First-principles data

| Crystal | Case | Theory | Remark | C_Q(¹⁷O) [MHz] |
|---|---|---|---|---|
| a-InGaZnO4 at a low density of 5.53 g/cm³ | O atom (bonded to 1 Ga and 2 Zn; 2.37 Å from the defect) at interstitial H (charge +1; as a hydroxyl; nearest metals In at 2.6 Å, In at 2.7 Å, Zn at 2.8 Å, Zn at 3.0 Å and In at 3.1 Å) | LAK on r²SCAN geometries | such values missed their lab check; a learned potential made the glass | 4.75 |